Computed values

According to PBEsol, Tl5Te3 (No. 140) (+2% biaxial strain in the (100) plane, other dimensions held) has a mean distance to the closest neighbouring atom of 3.191 angstrom, a shortest Tl nearest-neighbour distance of 3.175 angstrom and a maximum distance from Tl to its first-shell neighbors of 4.071 angstrom. At the r2SCAN level, a sheet of CrMoO6 (-1% biaxial strain in its plane) shows a mean distance to the closest neighbouring atom of 1.700 angstrom, a thickness t measured between outermost atomic centres of 6.146 angstrom, a shortest Cr nearest-neighbour distance of 1.578 angstrom and a maximum distance from Cr to its first-shell neighbors of 1.602 angstrom. At the LDA level, a sheet of GeIn2STe3 shows a mean distance to the closest neighbouring atom of 2.778 angstrom, a thickness t measured between outermost atomic centres of 9.996 angstrom, a unit cell dimension a of 4.006 angstrom and a mean In-site bond distance (CN = 6) of 2.832 angstrom. At the r2SCAN level, ordered Ta0.75Nb0.25C (No. 12) (+1.6% uniaxial strain along [010], other dimensions held) shows a mean distance to the closest neighbouring atom of 2.232 angstrom, a shortest Ta nearest-neighbour distance of 2.226 angstrom and a maximum distance from Ta to its first-shell neighbors of 2.252 angstrom. According to r2SCAN+D3(BJ), W2MoReS8 (No. 156) (+3% shear strain between [1-100] and [0001]) has a mean distance to the closest neighbouring atom of 2.397 angstrom, a shortest W nearest-neighbour distance of 2.405 angstrom and a maximum distance from W to its first-shell neighbors of 2.408 angstrom. At the PBEsol level, Hf3Co3GeSi2 (No. 174) (on the lattice of Ti3Co3GeSi2) shows a mean distance to the closest neighbouring atom of 2.409 angstrom and a mean Hf-site bond distance (CN = 15) of 2.821 angstrom. According to PBEsol, anatase (TiO2) (+1.5% biaxial strain in the (001) plane, other dimensions held) has a mean distance to the closest neighbouring atom of 1.957 angstrom, a shortest O nearest-neighbour distance of 1.957 angstrom and a maximum distance from O to its first-shell neighbors of 1.983 angstrom. At the r2SCAN level, Zn4Hg2SeSTe4 (No. 5) (on the lattice of Cd4Hg2SeSTe4) shows a mean distance to the closest neighbouring atom of 2.683 angstrom and a mean Zn-site bond distance (CN = 4) of 2.725 angstrom.